Simulation summary

| Crystal | Case | Method | Remark | Result |
|---|---|---|---|---|
| amorphous In-Ga-O with In:Ga = 2:1 | O atom (bonded to 3 In and 1 Ga; to 2 In and 1 Ga without the defect; 3.31 Å from the defect) at an O vacancy holding one H (charge -1; as H on metal; the missing O was bonded to 2 In and 1 Ga; nearest metals In at 1.9 Å, In at 2.0 Å, Ga at 2.8 Å, In at 3.4 Å and In at 3.4 Å) | HSE06 on r²SCAN geometries | such values missed their lab check; a learned potential made the glass; it may ionize in a larger cell; metals trap two of the electrons, and in HSE06 such forms are almost never as stable as charge +1; includes a lasting rearrangement of the glass | ¹⁷O C_Q -4.69 MHz |
| amorphous Ga-Zn-O with Ga:Zn = 1:1 | O atom (neighbours Ga at 1.83 Å (which has 4 O), Ga at 1.84 Å (4 O), Zn at 2.08 Å (4 O); 2.72 Å from the defect) at interstitial H (charge -1; as H on metal; nearest metals Zn at 1.7 Å, Zn at 1.8 Å, Ga at 3.0 Å, Ga at 3.1 Å and Ga at 3.1 Å) | DFT-r2SCAN | such values missed their lab check; a learned potential made the glass; usually not the lowest form at this charge | ¹⁷O C_Q 4.99 MHz; asymmetry ηQ of the quadrupole coupling tensor 0.58 |
| amorphous Ga-Zn oxide (Ga:Zn = 1:2) | O atom (bonded to 1 Ga and 3 Zn; 3.56 Å from the defect) at an O vacancy holding one H (charge +1; as H on metal; the missing O was bonded to 1 Ga and 3 Zn; nearest metals Ga at 1.9 Å, Zn at 2.0 Å, Zn at 2.5 Å, Zn at 2.6 Å and Zn at 3.5 Å) | DFT-r2SCAN | such values missed their lab check; a learned potential made the glass; the sign means little, as η is near 1 | ¹⁷O C_Q -2.57 MHz; asymmetry ηQ of the quadrupole coupling tensor 0.96 |
| Ga2O3 with an amorphous structure | O atom (bonded to 4 Ga; to 3 Ga without the defect; 3.01 Å from the defect) at interstitial H (charge +1; as a hydroxyl; nearest metals Ga at 2.4 Å, Ga at 2.5 Å, Ga at 2.8 Å, Ga at 3.0 Å and Ga at 3.1 Å) | LAK on r²SCAN geometries | such values missed their lab check; a learned potential made the glass; includes a lasting rearrangement of the glass | ¹⁷O C_Q -4.16 MHz |
| amorphous In-Zn-O with In:Zn = 5:1 | O atom (bonded to 3 In at 2.06 to 2.13 Å), undefected host, quenched structure no. 6 | HSE06 on r²SCAN geometries | such values missed their lab check; a learned potential made the glass | ¹⁷O C_Q 4.08 MHz |
| amorphous mixed oxide of indium, gallium and zinc in the atomic proportions 3:2:1 | O atom (bonded to 3 In and 1 Zn; 2.85 Å from the defect) at an O vacancy holding one H (charge +1; as H on metal; the missing O was bonded to 2 In, 1 Ga and 1 Zn; nearest metals In at 2.0 Å, In at 2.1 Å, Ga at 2.7 Å, Zn at 2.9 Å and Zn at 3.0 Å) | LAK on r²SCAN geometries | such values missed their lab check; a learned potential made the glass | ¹⁷O C_Q -2.66 MHz |
| amorphous mixed oxide of indium, gallium and zinc in the atomic proportions 1:2:1 | O atom (bonded to 2 In and 1 Ga; 3.03 Å from the defect) at interstitial H (charge -1; as H on metal; nearest metals Ga at 1.6 Å, In at 2.1 Å, Zn at 2.9 Å, Zn at 3.4 Å and Zn at 3.4 Å) | LAK on r²SCAN geometries | such values missed their lab check; a learned potential made the glass; usually not the lowest form at this charge; includes a lasting rearrangement of the glass | ¹⁷O C_Q 5.79 MHz |
| amorphous In-Ga-Zn oxide (In:Ga:Zn = 2:1:3) | O atom (bonded to 3 Zn; 3.03 Å from the defect) at an O vacancy holding one H (charge -1; as H on metal; the missing O was bonded to 2 In and 2 Zn; nearest metals Zn at 1.5 Å, In at 1.7 Å, Zn at 2.1 Å, In at 2.5 Å and In at 3.5 Å) | HSE06 on r²SCAN geometries | such values missed their lab check; a learned potential made the glass; it may ionize in a larger cell; metals trap two of the electrons, and in HSE06 such forms are almost never as stable as charge +1 | ¹⁷O C_Q 4.92 MHz |
| In2O3 with an amorphous structure | O atom (bonded to 4 In; 2.61 Å from the defect) at interstitial H (charge -1; as H on metal; nearest metals In at 2.1 Å, In at 2.2 Å, In at 2.4 Å, In at 2.5 Å and In at 3.2 Å) | HSE06 on r²SCAN geometries | such values missed their lab check; a learned potential made the glass; usually not the lowest form at this charge; includes a lasting rearrangement of the glass | ¹⁷O C_Q -2.50 MHz |
| amorphous In-Ga-O with In:Ga = 1:5 | O atom (bonded to 3 Ga at 1.89 to 1.91 Å), undefected host, quenched structure no. 3 | DFT-r2SCAN | such values missed their lab check; a learned potential made the glass | ¹⁷O C_Q 5.07 MHz; asymmetry ηQ of the quadrupole coupling tensor 0.63 |
| amorphous Ga-Zn-O with Ga:Zn = 5:1 | O atom (bonded to 3 Ga; 3.73 Å from the defect) at interstitial H (charge -1; as a hydroxyl; nearest metals Zn at 2.2 Å, Ga at 2.6 Å, Ga at 2.7 Å, Ga at 2.8 Å and Ga at 2.9 Å) | DFT-r2SCAN | such values missed their lab check; a learned potential made the glass; metals trap two of the electrons; includes a lasting rearrangement of the glass | ¹⁷O C_Q 6.10 MHz; asymmetry ηQ of the quadrupole coupling tensor 0.31 |
| amorphous In-Zn-O with In:Zn = 1:2 | O atom (bonded to 2 In and 1 Zn at 1.92 to 2.08 Å), undefected host, quenched structure no. 5 | DFT-r2SCAN | such values missed their lab check; a learned potential made the glass; the sign means little, as η is near 1 | ¹⁷O C_Q 4.43 MHz; asymmetry ηQ of the quadrupole coupling tensor 0.93 |
| amorphous mixed oxide of indium, gallium and zinc in the atomic proportions 2:1:2 | O atom (bonded to 3 In and 1 Zn; 2.77 Å from the defect) at an O vacancy (charge +2; the missing O was bonded to 2 In and 1 Zn; nearest metals In at 2.2 Å, In at 2.3 Å, Zn at 2.5 Å, Zn at 2.9 Å and Ga at 3.5 Å) | DFT-r2SCAN | such values missed their lab check; a learned potential made the glass | ¹⁷O C_Q -2.69 MHz; asymmetry ηQ of the quadrupole coupling tensor 0.26 |
| amorphous mixed oxide of indium, gallium and zinc in the atomic proportions 5:1:6 | O atom (bonded to 2 In, 1 Ga and 1 Zn; 3.40 Å from the defect) at an O vacancy with one H 2.0 Å away (charge -1; as H on metal; the missing O was bonded to 1 In, 1 Ga and 1 Zn; the metals nearest to the vacant site are Zn at 1.6 Å, Ga at 1.7 Å, In at 2.3 Å, Zn at 3.4 Å and In at 3.4 Å) | DFT-r2SCAN | such values missed their lab check; a learned potential made the glass; it may ionize in a larger cell; metals trap two of the electrons, and in HSE06 such forms are almost never as stable as charge +1 | ¹⁷O C_Q 2.27 MHz; asymmetry ηQ of the quadrupole coupling tensor 0.12 |
| amorphous mixed oxide of indium, gallium and zinc in the atomic proportions 5:1:3 | O atom (bonded to 2 In and 1 Zn at 1.96 to 2.09 Å), undefected host, quenched structure no. 6 | DFT-r2SCAN | such values missed their lab check; a learned potential made the glass | ¹⁷O C_Q 4.17 MHz; asymmetry ηQ of the quadrupole coupling tensor 0.23 |
| amorphous Ga-Zn-O with Ga:Zn = 1:5 | O atom (bonded to 4 Zn at 1.92 to 2.12 Å), undefected host, quenched structure no. 5 | HSE06 on r²SCAN geometries | such values missed their lab check; a learned potential made the glass | ¹⁷O C_Q -1.81 MHz |